1. gas-phase ligand-exchange reaction SiCl(CH₃)₃ + Si₂H₆ → SiH(CH₃)₃ + SiH₃SiH₂Cl: r2SCAN-D4//ωB97X-D3(BJ) (remark: not checked against measurements) enthalpy change from reactants to products at 298 K 30.6 kJ mol⁻¹
2. vapor-phase abstraction reaction of Al(CH₃)₂Cl with chlorine atoms producing Al(CH₂)(CH₃)Cl and HCl: PBE0-D3(BJ)//ωB97X-D3(BJ) enthalpy change from reactants to products at 298 K -20.5 kJ mol⁻¹
3. gas-phase protolysis TiCpCl3 + CH3OH → Ti(CH3O)CpCl2 + HCl: r2SCAN-D4//ωB97X-D3(BJ) (remark: the same calculation in ωB97M-V missed its lab check on transition metals' reaction enthalpies) enthalpy change from reactants to products at 298 K -1.9 kJ mol⁻¹
4. the gas-phase ligand exchange SiBr4 + Al(CH3)2Cl → SiBr3Cl + Al(CH3)2Br: ωB97M-V//ωB97X-D3(BJ) (remark: not checked against measurements) enthalpy change from reactants to products at 298 K -5.1 kJ mol⁻¹, reaction Gibbs energy ΔrG at 100 °C and 1 bar -9.7 kJ mol⁻¹, reaction Gibbs energy ΔrG at 200 °C and 1 bar -11.2 kJ mol⁻¹, reaction Gibbs energy ΔrG at 300 °C and 1 bar -12.6 kJ mol⁻¹, reaction Gibbs energy ΔrG at 400 °C and 1 bar -14.1 kJ mol⁻¹
5. gas-phase reaction Si2Cl6 + HF → Si(SiCl3)FCl2 + HCl: r2SCAN-D4//PBE0-D3(BJ) reaction enthalpy change, ΔH_rxn (298 K) -45.1 kJ mol⁻¹
6. gas-phase reaction SiCl3N(C(CH3)(NCH3))(CH3) → SiCl3N(C(CH3)(N))(CH3) + CH3: CCSD(T)//PBE0-D3(BJ) (remark: not checked against measurements) molar enthalpy of reaction at 298 K 346.2 kJ mol⁻¹
7. reaction in which gaseous NbCl₅ and Al(N(CH₃)₂)3 swap ligands to produce gaseous Nb(N(CH₃)₂)Cl₄ and Al(N(CH₃)₂)2Cl: PBE0-D3(BJ)//ωB97X-D3(BJ) (remark: not checked against measurements) enthalpy change from reactants to products at 298 K -87.8 kJ mol⁻¹
8. gas-phase reaction Al(acac)Cl2 → Al(acac)Cl + Cl, acac: acetylacetonate: r2SCAN+rVV10//PBE0-D3(BJ) (remark: not checked against measurements) molar enthalpy of reaction at 298 K 517.7 kJ mol⁻¹